Computed values

KNaPO3F in P21/m; r2SCAN; formation enthalpy: -2.6 eV/atom
trigonal K₂Ag₃Cl in P321, #150; r²SCAN, for the best-conducting or the mean polarisation; interband onset energy (interband ε₂ = 1, best-conducting or average polarisation): 0.48 eV; lowest plasmon excitation energy (polarization-averaged or polarized along the best-conducting direction): 3.26 eV
trigonal Li₂SiN₂ in P3̄m1, #164; HSE06; theoretical direct band gap: 4.31 eV; ρ_calc: 3.00 g/cm3
SrPd2P2 in I4/mmm; r2SCAN; ρ_calc: 6.82 g/cm3; decomposition energy (negative if stable): 6 meV per atom; cohesive energy of the solid: 4.26 eV/atom; density of states at the Fermi level: 0.36 per eV per atom
ferroelectric lithium metaniobate in R3c, #161; PBE0; theoretical direct band gap: 5.95 eV; ρ_calc: 4.67 g/cm3 [experiment: smallest direct gap = 4.3 eV (single crystal, 298 K, direct transition), density = 4.64 g/cm³ (298 K)]
trigonal MgTi₂NH in P3m1, #156; r2SCAN; formation enthalpy: -0.8 eV/atom
monoclinic Sr₄Ca₃Nb₈O₂₄ in Pm, #6, wavelength: 633, thickness: 10; r²SCAN, from the optical spectrum; conduction-electron plasma energy: 3.94 eV
hexagonal La₂SiI in P6₃/mmc, #194; r2SCAN; electrical resistivity of a square nanowire 8 nm wide at room temperature (r2SCAN): 44.5 μΩ-cm
orthorhombic GeAsSe in Pnna, #52; r2SCAN (remark: without LO-TO splitting); highest Γ-point phonon frequency: 321 cm⁻¹
scheelite-type barium tungsten oxide, temperature: 300; Boltzmann equation in PET-MAD, on a structure that the potential relaxed and DFT didn't; directionally averaged lattice contribution to the thermal conductivity at room temperature (MLFF + BTE): 2.38 W m⁻¹ K⁻¹; lattice thermal conductivity along the most conductive direction at room temperature from the Boltzmann transport equation with a machine-learned potential: 2.60 W m⁻¹ K⁻¹; min. principal κ_L (300 K, BTE, MLIP): 1.92 W m⁻¹ K⁻¹; κ_ph anisotropy ratio (max/min, 300 K, MLFF + BTE): 1.35; isotropic average of κ_l at room temperature in the absence of isotopic disorder (MLFF-based Boltzmann transport calculation): 2.39 W m⁻¹ K⁻¹; mean relative phonon linewidth at room temperature (BTE, machine-learning potential): 2.8 % [experiment: thermal conductivity = 3 W/(m K) (tetragonal)]
hexagonal ThRhSb in P6₃mc, #186; r2SCAN; ρ_calc: 10.64 g/cm3; decomposition energy (negative if stable): 85 meV per atom; cohesive energy of the solid: 5.73 eV/atom; density of states at the Fermi level: 0.18 per eV per atom
tetragonal RbNa₂CuO₂ in I4/mmm, #139; r²SCAN+rVV10; theoretical direct band gap: 2.62 eV
MgAlGe in Pnma; r2SCAN; ρ_calc: 3.73 g/cm3; cohesive energy of the solid: 3.14 eV/atom; density of states at the Fermi level: 0.237 per eV per atom
cubic Cs₂NaInBr₆ in Fm3̄m, #225; the Bethe-Salpeter equation (on r²SCAN's bands, from G0W0's gap); theoretical E_opt (lowest bright exciton, QP gap from G0W0): 4.25 eV
cubic Rb₃TlF₄ in Pm3̄m, #221; r2SCAN; electron effective mass: 0.74 mₑ
orthorhombic LiCuHfSe₂S in Cmcm, #63; r2SCAN; average volume per atom: 20 Å^3/atom
cubic NaBa₂TcH₆ in Fm3̄m, #225; PBEsol; strongest IR peak position: 1383 cm⁻¹; IR intensity of the strongest mode: 5558 km/mol per formula unit; total IR intensity per unit volume: 54.23 km/mol per Å³; fraction of the total IR intensity in the strongest line: 78 %; ω_max(Γ) without LO-TO splitting: 1641 cm⁻¹
CaCu3Zn2 in Amm2; r²SCAN, for the best-conducting or the mean polarisation; lowest plasmon excitation energy (polarization-averaged or polarized along the best-conducting direction): 12.08 eV
tetragonal Ag₂PbI₄ in I422, #97; r2SCAN; ρ_calc: 6.32 g/cm3; decomposition energy (negative if stable): 92 meV per atom; cohesive energy of the solid: 2.36 eV/atom
triclinic K₃Be₄P₅O₁₈ in P1̄, #2; a learned potential, on a structure that the potential relaxed and DFT didn't; volume after relaxation with a machine-learning interatomic potential instead of DFT: 14.01 Å^3/atom; energy of formation ΔE_f from a machine-learned interatomic potential at the geometry optimized with that potential rather than DFT: -2.745 eV/atom; ΔE_MLIP vs. competing phases (MLIP-relaxed, not DFT-relaxed): 50 meV per atom
tetragonal YIrC in P4₂/mmc, #131; r²SCAN+rVV10; average volume per atom: 16 Å^3/atom
tetragonal CsIrAs in P4/nmm, #129; r2SCAN; electrical resistivity due to phonon scattering at room temperature in the direction of highest conductivity, calculated with r²SCAN: 25.27 μΩ-cm
orthorhombic AgBiSeCl₂ in Cmcm, #63; r²SCAN+rVV10; formation enthalpy: -0.8 eV/atom
LiScTe2 in P3m1; r²SCAN+rVV10; low-frequency dielectric constant: 15